trigonal Cr2PdTe6 (No. 162) by OFR2 => magnetic moment 0.58 μ_B/atom
orthorhombic CrAs2 (No. 58), up-up-down-down antiferromagnetic order by hybrid DFT (HSE06) => magnetic moment 0.00 μ_B/atom
Fe3Al (Fm-3m), -3.6% uniaxial strain along [111], other dimensions held by hybrid DFT (HSE06) (remark: doubtful: the cells may be in different spin or electronic states, so their differences needn't come from the stated change) => magnetic moment 2.03 μ_B/atom; vs measured: unstrained Fe3Al (Fm-3m): saturation moment per atom = 1.3 μB
NbWCo10 (P312), at 1.5 GPa by DFT (r2SCAN) => magnetic moment 1.15 μ_B/atom
trigonal K2BaMnV2O8 (No. 164) by N12 => magnetic moment 0.36 μ_B/atom
monoclinic Na2AlNiO4 (No. 10), under 2 GPa pressure by hybrid DFT (HSE06) (remark: not the ground state) => magnetic moment 0.00 μ_B/atom
tetragonal Zn7CuO8 (No. 123), -2% equibiaxial strain in (110) by hybrid DFT (HSE06) => magnetic moment 0.06 μ_B/atom
tetragonal Cr4NbGa3 (No. 139) by DFT (r2SCAN) => magnetic moment 1.21 μ_B/atom